Simulation summary

formula; symmetry; case; functional; magnetization M [μB per atom]; measured
ordered FeGe0.5Si0.5; #187; biaxially strained by +3% in the (0001) plane, cell otherwise fixed; PBE; 0.57; unstrained FeGe0.5Si0.5 (alloy, cubic FeSi type, P213): saturation moment per atom = 0.1 μB (polycrystal, 5 K, spontaneous moment, SQUID magnetometry)